Simulation summary

| Compound | Case | Theory | Remark | ⁷¹Ga C_Q [MHz] | Electric field gradient asymmetry parameter |
|---|---|---|---|---|---|
| InGaZnO₄ (amorphous, low density, 5.53 g/cm³) | Ga atom (bonded to 4 O at 1.80 to 1.90 Å), defect-free quenched configuration #4 | r2SCAN | such values missed their lab check; a learned potential made the glass | -15.4 | 0.60 |